Calculated properties

Compound & Space group & Method & Shear modulus μ [GPa] & Modulus of elasticity [GPa] & lab value \\
\hline
LiNiCoF$_{6}$ & P4$_{2}$nm, #102 & r2SCAN+U & 43 & 110 & - \\
Fe$_{4}$RhSi & P4/mmm, #123 & r2SCAN & 104 & 267 & - \\
CuAl$_{5}$ & P4/mmm, #123 & r2SCAN & 41 & 110 & - \\
Mg4Mo2O9 & C2/c & r2SCAN+U & 72 & 188 & - \\
ZnGaPS & R3m, #160 & r2SCAN+rVV10 & 46 & 118 & - \\
Co$_{4}$Ta$_{2}$O$_{9}$ & P-3c1, #165 & r2SCAN+U+rVV10 & 61 & 164 & - \\
GeSb$_{4}$Se$_{7}$ & P-3m1, #164 & r2SCAN+rVV10 & 24 & 60 & - \\
Ca$_{5}$Ga$_{2}$Sb$_{6}$ & Pbam, #55 & r2SCAN+rVV10 & 27 & 67 & shear modulus = 23.5 GPa (speed of sound) \\
HgCd$_{2}$ & I4/mmm, #139 & PBEsol & 13 & 35 & - \\
high-pressure orthorhombic FeP$_{4}$ & - & r2SCAN & 131 & 303 & - \\
LiGe$_{2}$Te$_{3}$ & Pnma, #62 & r2SCAN+rVV10 & 18 & 44 & - \\
Na$_{2}$SiO$_{3}$ & Cmc2$_{1}$, #36 & r2SCAN & 38 & 95 & - \\
GdYV2O8 & I-4m2 & r2SCAN+U & 51 & 135 & - \\
NiPdSn$_{4}$ & P4/mmm, #123 & r2SCAN & 30 & 81 & - \\
orthorhombic CaMnO$_{3}$ & - & r2SCAN+U+rVV10 & 116 & 292 & - \\
Sr$_{3}$Al$_{2}$Si$_{2}$ & Immm, #71 & r2SCAN & 34 & 82 & - \\
defect chalcopyrite CoGa$_{2}$S$_{4}$ & - & r2SCAN+rVV10 & 32 & 80 & - \\
BaSnGe$_{3}$O$_{9}$ & P-6c2, #188 & r2SCAN & 42 & 111 & - \\
CaFe2O4-type NaRu$_{2}$O$_{4}$ & - & r2SCAN & 70 & 186 & - \\
LiSr$_{3}$TaO$_{6}$ & R-3c, #167 & r2SCAN & 53 & 136 & - \\
LaCrOTe$_{2}$ & Pnma, #62 & r2SCAN & 32 & 82 & - \\
Ga$_{2}$Al$_{2}$Sb$_{2}$O$_{9}$ & Pbam, #55 & r2SCAN+U & 68 & 170 & - \\
Hf$_{6}$FeGa$_{2}$ & P-62m, #189 & r2SCAN & 58 & 150 & - \\
PoO$_{2}$ & Fm-3m, #225 & r2SCAN & 83 & 217 & - \\